Calculated properties

La₈GeTe₄S₃ (space group R3̄m), V_Te[0] (site 1 of 2), 32-atom supercell, referenced to the pure elements
functional: r²SCAN
energy of formation: 4.07 eV

NiCo (space group I4₁/amd)
functional: r²SCAN
density of states N(E) averaged over approximately EF ± 0.4 eV: 0.829 states/eV per atom
spin polarization P close to the Fermi level: -67.39 %
maximum local spin moment: 1.969 μ_B
observed: NiCo (Fm-3m): ordered moment = 1.8 μB (for Co, neutron diffraction)

ruthenium metal (space group R3̄m)
functional: DFT-LDA
density of states N(E) averaged over approximately EF ± 0.4 eV: 0.891 states/eV per atom

Ho₂CF₂, (112̄0) surface slab, around 7 angstroms thick, outermost holmium swapped out for yttrium
functional: GGA-PBEsol
maximum local spin moment: 3.743 μ_B

Bi₂AuCa(100) surface (space group I4/mmm), 9.4 Å slab
functional: HSE
density of states N(E) averaged over approximately EF ± 0.2 eV: 0.377 states/eV per atom

Hf₂YN₃ (space group C2/m)
functional: r2SCAN+SOC
density of states N(E) averaged over approximately EF ± 0.4 eV: 0.241 states/eV per atom

Ga₃Co₂ (space group P3̄m1), Gaᵢ[0], periodic cell with 30 atoms
functional: r²SCAN
density of states N(E) averaged over approximately EF ± 0.4 eV: 0.580 states/eV per atom

Cu3Au-type Pt₃Mn, Co_Mn, substitution level 1/8
functional: DFT-LDA
remark: doubtful
density of states N(E) averaged over approximately EF ± 0.4 eV: 0.975 states/eV per atom

Ag₄BC₂₃F₂₀ (space group Imm2)
functional: HLE16
maximum local spin moment: 0.246 μ_B

CdPb₃S₄(100) surface (space group Imm2), 4.1 Å slab
functional: optB88-vdW
surface energy: 0.33 J m⁻²

InTlSe(100) surface (space group C2/m), 10.8 Å slab
functional: GGA-PBEsol
density of states N(E) averaged over approximately EF ± 0.2 eV: 0.145 states/eV per atom

Ta₃Ti₅C₄ (space group R3m), Sc_Ti (site 1 of 3), substitution level 1/20
functional: r²SCAN
remark: doubtful
ΔE_sub: 0.40 eV